Calculated properties

formula; case; functional; remark; result
non-crystalline In–Ga–Zn oxide with [In]:[Ga]:[Zn] = 4:2:3; "O atom (bonded to 2 In and 1 Ga; 2.80 Å from the defect) at an O vacancy holding one H (charge +1; as H on metal; the missing O was bonded to 1 In, 1 Ga and 1 Zn; nearest metals Ga at 1.8 Å, In at 2.1 Å, Zn at 2.4 Å, In at 3.2 Å and Zn at 3.3 Å)"; DFT-r2SCAN; "such values missed their lab check; a learned potential made the glass"; "¹⁷O NMR quadrupolar coupling parameter C_Q 4.61 MHz; asymmetry η_Q of the quadrupole coupling tensor 0.36"
a-InGaZnO4 at a low density of 5.24 g/cm³; O atom (bonded to 2 In and 2 Zn at 1.92 to 2.21 Å), defect-free, quenched sample 2; HSE06 on r2SCAN geometries; "such values missed their lab check; a learned potential made the glass"; ¹⁷O NMR quadrupolar coupling parameter C_Q -1.81 MHz
non-crystalline In–Ga–Zn oxide with [In]:[Ga]:[Zn] = 2:1:1; "O atom (bonded to 3 In and 1 Zn; to 2 In and 1 Zn without the defect; 2.45 Å from the defect) at an O vacancy (charge +2; the missing O was bonded to 3 In and 1 Zn; nearest metals In at 2.4 Å, Zn at 2.5 Å, In at 2.6 Å, In at 2.6 Å and In at 3.4 Å)"; DFT-r2SCAN; "such values missed their lab check; a learned potential made the glass"; "¹⁷O NMR quadrupolar coupling parameter C_Q 2.00 MHz; asymmetry η_Q of the quadrupole coupling tensor 0.63"
Ga-Zn-O in the amorphous phase (Ga:Zn at. ratio 1:5); "O atom (bonded to 1 Ga and 2 Zn; 2.93 Å from the defect) at interstitial H (charge -1; as a hydroxyl; nearest metals Zn at 2.5 Å, Zn at 2.5 Å, Zn at 2.6 Å, Zn at 2.6 Å and Zn at 3.1 Å)"; DFT-r2SCAN; "such values missed their lab check; a learned potential made the glass; metals trap two of the electrons, and in HSE06 such forms are almost never as stable as charge +1; includes a lasting rearrangement of the glass; the sign means little, as η is near 1"; "¹⁷O NMR quadrupolar coupling parameter C_Q -3.79 MHz; asymmetry η_Q of the quadrupole coupling tensor 0.93"
Ga-Zn-O in the amorphous phase (Ga:Zn at. ratio 5:1); "O atom (bonded to 3 Ga; 2.82 Å from the defect) at an O vacancy (charge +2; the missing O was bonded to 3 Ga and 1 Zn; nearest metals Ga at 1.9 Å, Zn at 2.4 Å, Ga at 2.4 Å, Ga at 2.5 Å and Ga at 3.2 Å)"; LAK on r2SCAN geometries; "such values missed their lab check; a learned potential made the glass"; ¹⁷O NMR quadrupolar coupling parameter C_Q 4.93 MHz
In-Ga-O in the amorphous phase (In:Ga at. ratio 1:1); "O atom (bonded to 2 In and 1 Ga; 2.86 Å from the defect) at interstitial H (charge -1; as H on metal; nearest metals In at 1.7 Å, In at 2.0 Å, Ga at 3.2 Å, Ga at 3.5 Å and In at 3.5 Å)"; HSE06 on r2SCAN geometries; "such values missed their lab check; a learned potential made the glass; usually not the lowest form at this charge; includes a lasting rearrangement of the glass"; ¹⁷O NMR quadrupolar coupling parameter C_Q 5.08 MHz
non-crystalline In–Ga–Zn oxide with [In]:[Ga]:[Zn] = 3:1:2; "O atom (bonded to 3 In and 1 Zn; 3.71 Å from the defect) at an O vacancy (charge +2; the missing O was bonded to 3 In and 1 Zn; nearest metals Zn at 1.9 Å, In at 1.9 Å, In at 2.6 Å, In at 2.9 Å and In at 3.0 Å)"; HSE06 on r2SCAN geometries; "such values missed their lab check; a learned potential made the glass"; ¹⁷O NMR quadrupolar coupling parameter C_Q -2.39 MHz
glassy Ga2O3; O atom (bonded to 3 Ga at 1.83 to 1.92 Å), defect-free, quenched sample 3; DFT-r2SCAN; "such values missed their lab check; a learned potential made the glass"; "¹⁷O NMR quadrupolar coupling parameter C_Q 5.34 MHz; asymmetry η_Q of the quadrupole coupling tensor 0.61"
non-crystalline In–Ga–Zn oxide with [In]:[Ga]:[Zn] = 5:1:3; "O atom (bonded to 2 In and 1 Ga; 2.83 Å from the defect) at an O vacancy (charge +2; the missing O was bonded to 1 Ga and 2 Zn; nearest metals Zn at 2.4 Å, Zn at 2.5 Å, Ga at 2.7 Å, In at 2.9 Å and Ga at 3.4 Å)"; LAK on r2SCAN geometries; "such values missed their lab check; a learned potential made the glass"; ¹⁷O NMR quadrupolar coupling parameter C_Q 5.06 MHz
non-crystalline In–Ga–Zn oxide with [In]:[Ga]:[Zn] = 2:1:2; "O atom (bonded to 3 In; 2.98 Å from the defect) at interstitial H (charge -1; as H on metal; nearest metals Zn at 1.8 Å, In at 1.8 Å, Zn at 3.0 Å, Ga at 3.0 Å and In at 3.0 Å)"; LAK on r2SCAN geometries; "such values missed their lab check; a learned potential made the glass; usually not the lowest form at this charge; includes a lasting rearrangement of the glass"; ¹⁷O NMR quadrupolar coupling parameter C_Q 4.18 MHz
In-Zn-O in the amorphous phase (In:Zn at. ratio 1:2); "O atom (bonded to 1 In and 3 Zn; 3.92 Å from the defect) at an O vacancy (charge 0; the missing O was bonded to 2 In and 2 Zn; nearest metals In at 1.5 Å, Zn at 1.9 Å, In at 2.6 Å, Zn at 3.0 Å and Zn at 3.0 Å)"; HSE06 on r2SCAN geometries; "such values missed their lab check; a learned potential made the glass"; ¹⁷O NMR quadrupolar coupling parameter C_Q -2.85 MHz
In-Zn-O in the amorphous phase (In:Zn at. ratio 2:1); O atom (bonded to 3 In at 2.07 to 2.15 Å), defect-free, quenched sample 1; LAK on r2SCAN geometries; "such values missed their lab check; a learned potential made the glass"; ¹⁷O NMR quadrupolar coupling parameter C_Q 2.50 MHz
non-crystalline In–Ga–Zn oxide with [In]:[Ga]:[Zn] = 10:1:1; "O atom (bonded to 2 In and 1 Ga; 3.60 Å from the defect) at an O vacancy holding one H (charge +1; as H on metal; the missing O was bonded to 3 In; nearest metals In at 2.1 Å, In at 2.2 Å, In at 2.3 Å, In at 3.5 Å and In at 3.8 Å)"; HSE06 on r2SCAN geometries; "such values missed their lab check; a learned potential made the glass"; ¹⁷O NMR quadrupolar coupling parameter C_Q 5.76 MHz
In-Ga-O in the amorphous phase (In:Ga at. ratio 3:1); "O atom (bonded to 3 In and 1 Ga; 2.71 Å from the defect) at interstitial H (charge +1; as a hydroxyl; nearest metals In at 2.5 Å, In at 2.7 Å, In at 2.7 Å, Ga at 2.8 Å and Ga at 2.9 Å)"; HSE06 on r2SCAN geometries; "such values missed their lab check; a learned potential made the glass; includes a lasting rearrangement of the glass"; ¹⁷O NMR quadrupolar coupling parameter C_Q -2.56 MHz
non-crystalline In–Ga–Zn oxide with [In]:[Ga]:[Zn] = 1:4:1; "O atom (bonded to 2 Ga and 1 Zn; 3.92 Å from the defect) at interstitial H (charge -1; as a hydroxyl; nearest metals Ga at 2.4 Å, Ga at 2.4 Å, Ga at 2.4 Å, Ga at 2.5 Å and Ga at 2.8 Å)"; LAK on r2SCAN geometries; "such values missed their lab check; a learned potential made the glass; it may ionize in a larger cell; metals trap two of the electrons, and in HSE06 such forms are almost never as stable as charge +1"; ¹⁷O NMR quadrupolar coupling parameter C_Q 4.37 MHz
non-crystalline In–Ga–Zn oxide with [In]:[Ga]:[Zn] = 1:1:2; "O atom (bonded to 2 Ga and 1 Zn; 2.84 Å from the defect) at an O vacancy holding one H (charge +1; as H on metal; the missing O was bonded to 2 Ga and 1 Zn; nearest metals Ga at 1.8 Å, Ga at 2.1 Å, Ga at 3.2 Å, Zn at 3.4 Å and Zn at 3.4 Å)"; DFT-r2SCAN; "such values missed their lab check; a learned potential made the glass; includes a lasting rearrangement of the glass"; "¹⁷O NMR quadrupolar coupling parameter C_Q -5.67 MHz; asymmetry η_Q of the quadrupole coupling tensor 0.81"
non-crystalline In–Ga–Zn oxide with [In]:[Ga]:[Zn] = 1:3:2; O atom (bonded to 1 In and 2 Ga at 1.83 to 2.26 Å), defect-free, quenched sample 7; LAK on r2SCAN geometries; "such values missed their lab check; a learned potential made the glass"; ¹⁷O NMR quadrupolar coupling parameter C_Q 5.20 MHz
non-crystalline In–Ga–Zn oxide with [In]:[Ga]:[Zn] = 2:2:1; "O atom (bonded to 2 In and 2 Ga; 3.82 Å from the defect) at interstitial H (charge +1; as a hydroxyl; nearest metals In at 2.6 Å, In at 2.8 Å, In at 2.9 Å, In at 3.0 Å and Ga at 3.1 Å)"; HSE06 on r2SCAN geometries; "such values missed their lab check; a learned potential made the glass"; ¹⁷O NMR quadrupolar coupling parameter C_Q -2.39 MHz